DFT results

Crystal, Symmetry, Case, Method, Remark, Result
product complex of the gas-phase silylation MoH2(EtCp)2 + SiH4 → MoH2(EtCp)(SiH3) + EtCpH, -, singlet; EtCpH: 1-ethylcyclopentadiene, PBE0-D3(BJ)//ωB97X-D3(BJ), not checked against measurements, enthalpy change from the free reactants at 298 K -12.0 kJ/mol
gas-phase oxidative addition of SiHCl3 to Ru(CO)3 to form RuH(SiCl3)(CO)3, -, -, collision theory for hard spheres 5 Å across, "not checked against measurements; no saddle was found, and the real rate may be far lower; may be far slower at low pressure", upper bound on log10(k∞/cm³ molecule⁻¹ s⁻¹) at 100 °C -9.6; upper bound on log10(k∞/cm³ molecule⁻¹ s⁻¹) at 200 °C -9.6; upper bound on log10(k∞/cm³ molecule⁻¹ s⁻¹) at 300 °C -9.5; upper bound on log10(k∞/cm³ molecule⁻¹ s⁻¹) at 400 °C -9.5
fully CH3-terminated Si(111) surface, -, "one impact of a neutral 50 eV Ar atom, impinging along the normal, aimed 0.1 Å from the highest Si, with the line 0.96 Å from an H atom 2.3 Å over the top and 0.99 Å from an H atom 2.3 Å over the top, surface at 0 K", r²SCAN molecular dynamics, "not checked against measurements; a longer run might end differently; one trajectory, not a mean", "relaxed final depth of the retained Ar beneath the highest host atom (above = negative) -3.5 angstrom; distance from the Ar that stays to the nearest H atom (after relaxing) 2.87 Å; number of the slab's bonds left broken between the atoms that remain, after relaxing 10; bond formation count in the slab between the remaining atoms, after relaxing 12"
"S-covered Rh(111) at a coverage of 12.1 S atoms/nm², starting from the clean surface", -, 0.75 nm^2 surface supercell, r²SCAN+rVV10, "a rebuilt layer, which a real surface needn't reach; r2SCAN+rVV10's magnetism here may be an artefact", "mean net Bader charge before modification, lifted surface Rh atoms bonded to 4 added S atoms -0.05 e; mean Bader charge on the modified surface, lifted Rh bonded to 4 added S 0.36 e; ⟨d_Rh–Rh⟩ of intact back bonds prior to surface modification (lifted surface Rh bearing 4 added S) 2.679 angstrom; mean length after the modification step of the back bonds to rhodium that remain intact, at a lifted surface rhodium atom bonded to 4 of the added sulfur atoms 2.967 angstrom"
gallium mononitride, -, "complex of a calcium substitutional on gallium and a boron substitutional on gallium, charge 0, spin 1/2, about Cs symmetry, nucleus: B with 3 N at 1.45 to 1.54 Å, part of the defect, 2.9 Å from the atom with the most spin", HSE06, in a test radical the isotropic part was over 25% off the all-electron value, isotropic component of the boron-11 hyperfine interaction -0.10 MHz; axial part b of the boron-11 hyperfine tensor (where A∥ = a + 2b) 0.62 MHz
"Ge(110), with one H on each top Ge atom", -, "etch step (*Ge)(*GeH)2GeF + HCl(g) → (*GeH)2GeClF + *GeH (HCl breaking the Ge-Ge back bond), 1.36 nm² cell", RPBE//r²SCAN+rVV10, not checked against measurements, energy change on adsorption of the intact reactant (negative if bound) -0.06 eV; reaction energy ΔEr (product relative to isolated reactants) 0.13 eV
Sc in place of one Ni atom 4.4 Å below the Ni-terminated δ-Ni2Si(100) surface, -, axes b < a < c, RPBE on rescaled rev-vdW-DF2 geometries, the same calculation in rev-vdW-DF2 missed its lab check on pure metals; the clean slab may be magnetic, "Sc-for-Ni substitutional energy E_subst (reference states: pure solid Sc, pure ferromagnetic solid Ni) 0.23 eV"
amorphous gallium-zinc oxide (1:2 Ga:Zn), -, "Ga atom (bonded to 4 O; 2.78 Å from the defect) at interstitial H (charge -1; as a hydroxyl; nearest metals Ga at 2.5 Å, Zn at 2.6 Å, Zn at 2.7 Å, Zn at 2.8 Å and Ga at 2.8 Å)", HSE06 on r²SCAN geometries, "such values missed their lab check; a learned potential made the glass; metals trap two of the electrons, and in HSE06 such forms are almost never as stable as charge +1; the sign means little, as η is near 1", C_Q (e²qQ/h) of ⁷¹Ga 19.5 MHz
m-hafnium(IV) oxide, -, "complex of a vacancy on the oxygen sublattice and a niobium substitutional on hafnium, charge 0, spin 1/2, on the O site with 4 Hf at a mean 2.20 Å, about C1 symmetry, nucleus: Hf with 7 O at 2.04 to 2.26 Å, 3.32 Å from the atom with the most spin", HSE06, hardly checked against measurements for such a metal; the isotropic part lacks core polarization, ¹⁷⁷Hf principal hyperfine coupling constant (smallest in magnitude) 6.76 MHz; hafnium-177 hyperfine interaction tensor eigenvalue with the middle absolute value 7.22 MHz; ¹⁷⁷Hf principal hyperfine coupling constant (largest in magnitude) 7.83 MHz
gas-phase insertion Ti(N(CH3)2)2Cl2 + SiF2 → Ti(N(CH3)2)2(SiClF2)Cl, -, -, ωB97X-D3(BJ), -, entropy of the singlet transition state relative to the separated reactants at 298 K and 1 bar -180.7 J/(mol K); zero-point energy correction to the activation enthalpy from separated reactants (singlet pathway) 3.8 kJ/mol
"the intermediate in the aqueous cleavage of the Si-C bond of SiF3-CH2F (a cluster model of a low-k film, as made or after a plasma) by OH⁻", -, "3 further explicit waters, etchant at 1 mol/L, associative path; at this point: adduct", B3LYP-D4/C-PCM, -, interatomic distance r(Si-C) for the bond to the departing group 1.896 angstrom; internuclear separation R(Si–O) of the new bond 1.680 angstrom; angle of the new bond relative to the bond to the leaving group 122 degrees
orthorhombic titanium disilicide, Cmcm, "diffusion of interstitial boron, B kick-out mechanism on the Si sublattice, rate-limiting saddle for three-dimensional diffusion, 3 Si and 1 Ti around B, host Si relaxed off-site", r²SCAN, -, shortest B-Si interatomic distance 1.84 angstrom; shortest B-Ti interatomic distance 2.08 angstrom; distance from B to the nearest ideal Si lattice site (vacant) 0.80 angstrom; jump length of B 3.29 angstrom